Computed values

Crystal & Symmetry & Case & Functional & Remark & Electron band mass [mₑ] \\
\hline
KSrBiI6 & P312 & - & PBEsol & - & 0.95 \\
rhombohedral Na₂SrPbI₆ & R3, No. 146 & - & SCAN & - & 1.41 \\
rhombohedral ordered Sr₀.₅Ca₀.₅O & R3̄m, No. 166 & - & r²SCAN & - & 0.54 \\
orthorhombic MgSiPSb & I2₁2₁2₁, No. 24 & - & PBEsol & - & 0.21 \\
orthorhombic K₂Li₂TiSe₄ & C222, No. 21 & - & r2SCAN+D3(BJ)+SOC & doubtful & 1.66 \\
NaAg2AlF6 & R-3 & - & PBEsol & - & 0.50 \\
monoclinic InGa₃Se₄Te₂ & Cm, No. 8 & - & PBEsol & - & 0.10 \\
MgGeZn2S4 & Pmm2 & - & TASK & doubtful & 0.54 \\
tetragonal Rb₂ScCl₅ & P4/mmm, No. 123 & - & r²SCAN & doubtful & 2.68 \\
triclinic Hg₃As₂Br₂ & P1̄, No. 2 & - & LDA & - & 0.17 \\
SrCd5Se6 & C2/m & - & PBEsol & doubtful: two programs disagree under PBEsol & 0.31 \\
tetragonal BaYO₂Cl & P4mm, No. 99 & - & TASK & - & 0.74 \\
monoclinic K₄Li₄Te₃Se & Pm, No. 6 & - & optPBE-vdW & - & 0.26 \\
LiZrRuAs & F-43m & - & TASK & - & 0.55 \\
rhombohedral SrCP₂ & R3̄m, No. 166 & - & r²SCAN & - & 0.31 \\
trigonal LuGa₃Al₂P₆ & P3m1, No. 156 & - & PBEsol & - & 0.84 \\
tetragonal BaSrSn₂N₄ & I4̄, No. 82 & - & PBEsol & - & 0.24 \\
monoclinic AgCuGa₂Te₂S₂ & C2, No. 5 & - & r²SCAN & - & 0.10 \\
PbCu2O2 & I41/amd & - & PBEsol & - & 0.35 \\
monoclinic BaSr₃Sn₂S₈ & C2, No. 5 & - & PBEsol & - & 0.42 \\
tetragonal MgAg₂SiS₄ & I4̄, No. 82 & - & BEEF-vdW & - & 0.24 \\
tetragonal GaAl₂N₃ & I4̄m2, No. 119 & (001) plane strained biaxially by -3% & MS2 & - & 0.38 \\
rhombohedral Y₃AlAs₄ & R3m, No. 160 & - & PBEsol & - & 0.15 \\
monoclinic K₂YBiTe₄ & P2/m, No. 10 & - & r²SCAN & doubtful & 0.25 \\